Simulation summary

N2 O1 Si2 in Cmc21, no. 36 (+1.2% shear, axes [100] and [010]) was studied in HSE06, where its mean distance to the nearest neighbour equals 1.661 Å, its shortest distance from O to its first shell of neighbours equals 1.622 Å and its longest distance from O to its first shell of neighbours equals 1.623 Å. Within TASK, Au3 Na1 S2 Se2 Zr1 in Cmm2, no. 35 is found to have a mean electron mass of 0.17 electron masses. Within r2SCAN, Co7 Cu1 Ni2 in P3m1, no. 156 (pressure: 8 GPa) is found to have a net moment of 1.37 μB per atom. Within r2SCAN, Fe5Pb in P-3m1 (spins ferromagnetic) is found to have a net moment of 2.25 μB per atom.